## La3CuGeSe7 [No. 173]
vdW-DF2 results
unit-cell parameter a: 11.074 Å
c: 6.440 Å
experiment: a = 10.62 Å (hexagonal)

## BaGa2Si2O8 [No. 15]
PBEsol results
unit-cell parameter a: 13.488 Å
b lattice parameter: 13.245 Å
c: 8.729 Å
∠(a, c): 100.80 degrees

## IrSn2 [No. 225]
revPBE+D3 results
unit-cell parameter a: 6.336 Å
experiment: a = 6.338 Å (fluorite type)

## huntite-type YAl3(BO3)4
SCAN results
unit-cell parameter a: 9.266 Å
c: 7.209 Å
experiment: a = 9.295, c = 7.243 Å (huntite type, single crystal, X-ray diffraction)